## SrPtH₄ [Immm], (001) facet, 14.0 Å thin film
WC results
electron affinity: 4.23 eV

## zinc oxide [Pbca], (001) facet, 8.4 Å thin film
r2SCAN+D4 results
electron affinity: 4.52 eV
measured: ZnO (P63mc): electron affinity 4.45 eV

## Ni₂PtF₈ [C2/m], (001) facet, 12.5 Å thin film
GAM results
remark: not the ground state
electron affinity: 6.62 eV

## Cs₂In₂As₂O [C2/m], (010) facet, 10.8 Å thin film
LDA results
electron affinity: 3.31 eV

## Ga₅P₂Sb₃ [Imm2], (010) facet, 10.3 Å thin film
PBEsol results
electron affinity: 4.34 eV

## K₂CuCoH₆ [P-3m1], (11-20) facet, 11.1 Å thin film
r2SCAN results
electron affinity: 1.89 eV

## SnHfSe₃ [P2₁/m], two-dimensional (2D) nanosheet, 1L
r2SCAN results
electron affinity: 4.75 eV

## PbSnSe₂, neutral Pb-on-Sn antisite defect (Pb_Sn) in a sheet, 36-atom supercell
LDA results
remark: doubtful
electron affinity: 5.25 eV

## SrBiO2Br [P21/m], (010) surface, 4.2 Å film
PBEsol results
electron affinity: 2.81 eV

## CsRbO [R3m], (11-20) surface, 10.3 Å film
MGGAC results
electron affinity: 0.88 eV

## LiScI₄ [C2/m], two-dimensional (2D) nanosheet, 2 monolayers
TM results
electron affinity: 4.50 eV

## YHSe₂, neutral Se vacancy (V_Se) (4-fold site) in a sheet, 32-atom supercell
r2SCAN results
remark: doubtful
electron affinity: 4.05 eV

## TiSn₄S₅Se₅ [Cm], two-dimensional (2D) nanosheet, 1L
r2SCAN+D3(BJ) results
remark: doubtful
electron affinity: 5.70 eV

## barium chromate [I4₁/amd], (100) facet, 11.7 Å thin film
PBEsol results
electron affinity: 4.45 eV

## beta-silver aluminate, (100) facet, 5.3 Å thin film
r2SCAN results
electron affinity: 3.69 eV

## NbVO₅ [P2₁/m], (010) facet, 9.2 Å thin film
vdW-DF results
electron affinity: 5.01 eV

## Pb₂SSe [P4/nmm], (110) facet, 12.3 Å thin film
TASK results
electron affinity: 2.06 eV

## Ag₂PdSnF₈ [P-1], (110) facet, 11.2 Å thin film
vdW-DF2 results
electron affinity: 6.04 eV

## AlB₂PAs₂ [Imm2], (100) facet, 7.0 Å thin film
HSE12s results
electron affinity: 4.69 eV

## In₃Ga₂As₅ [C2], (100) facet, 14.0 Å thin film
r2SCAN results
electron affinity: 3.56 eV

## SrCuBiSe3 [P21/m], (010) surface, 8.2 Å film
r2SCAN results
electron affinity: 3.34 eV

## MgY₂Te₄ [C2/m], (010) facet, 6.4 Å thin film
SCAN+rVV10 results
electron affinity: 3.70 eV

## 4H-PbI2 [P63mc], sheet, 4 layers
rev-vdW-DF2 results
electron affinity: 4.09 eV

## LaBiO₄, (001) slab, approximately 10 Å thick, indexed in the ordered unit cell, with S on the outermost O sites
HLE16 results
electron affinity: 6.97 eV

## Mg2Cd3S4Se [R3m], (11-20) surface, 4.1 Å film
HSE12s results
electron affinity: 3.39 eV

## Mg2Pb2Se3Te [P1], (010) surface, 8.3 Å film
LDA results
electron affinity: 3.72 eV

## Ba2HgAsBi [Cmc21], (110) surface, 9.2 Å film
HISS results
electron affinity: 1.74 eV

## orthorhombic bismuth trifluoride, (100) facet, 6.5 Å thin film
PBEsol results
electron affinity: 3.06 eV

## FrLuS₂ [P6₃/mmc], (11-20) facet, 7.9 Å thin film
PBEsol results
electron affinity: 1.84 eV

## strontium sulfide, (001) slab, thickness: approx. 15 Å
HSEsol results
electron affinity: 1.94 eV

## Sc2S3, sheet
TASK results
electron affinity: 4.64 eV

## SrHgO₂, (11-20) slab, approximately 12 Å thick, with Zn on the outermost Hg sites
HSEsol results
electron affinity: 1.66 eV